Task: estimate the RPBE//rev-vdW-DF2 result for N2 adsorbed on Mo(110) precovered with 1.7 PhEt per nm² (1.75 nm² cell, PhEt: ethylbenzene) (remark: the same calculation in rev-vdW-DF2 missed its lab check on clean surfaces; the search may have missed a lower arrangement of the layer).
Answer: adsorption energy (negative if bound) -0.67 eV

Q: What does r2SCAN+rVV10//rev-vdW-DF2 give for H2O2(ads) on Rh(111) with an initial acetylacetonate coverage of 1.9 per nm² (1.57 nm² cell, acac: acetylacetonate) (remark: the same calculation in rev-vdW-DF2 missed its lab check on clean surfaces; an adsorbed state may be short-lived; the slab's lower magnetic state isn't used)?
A: The adsorption energy (negative if bound) is -1.03 eV.